Calculated properties

- cubic TiW₂ (Fd3̄m, cubic), neutral vacancy on the W sublattice, 24-atom simulation cell, Ti-rich chemical potentials: PBEsol E_form 3.2 eV
- tetragonal Li₂InGaSe₄ (I4̄, tetragonal), neutral vacancy on the In sublattice, 40-atom supercell, referenced to the pure elements: HSE06 (remark: doubtful: it includes the strain energy of another functional's geometry) E_form 5.3 eV
- cubic YScRhNi (F4̄3m, cubic), Ti-on-Sc substitution, 1 out of 8: HSE06 density of states within about 0.4 eV of the Fermi energy 0.509 states/eV per atom
- ScSbSe2Te, neutral Te-on-Sb antisite (site 3 of 3) in a sheet, 30-atom cell, from the pure elements: MACE-MPA-0 (machine-learned potential) E_form 0.8 eV
- monoclinic Co₂P₂O₇ (P2₁/c, monoclinic): AM05 (remark: not the ground state) largest single-site spin moment (m_max) 2.622 Bohr magnetons
- orthorhombic Ni₅Ru₃ (Amm2, orthorhombic): vdW-DF3-opt1 density of states within about 0.4 eV of the Fermi energy 1.571 states/eV per atom
- TiCu4ZnAl2 (P4/mmm), Au substituting for Zn, 1 in 4: r²SCAN unit cell dimension a 4.018 Å, unit cell dimension c 6.585 Å, average distance from the dopant site to its 12 nearest neighbors 2.702 Å, ΔV/V (per-atom volumes) 1.099 %
- V5MoMn4 (P4/mmm): PET-OMat-S (machine-learned potential) mean atomic volume 12 Å3/atom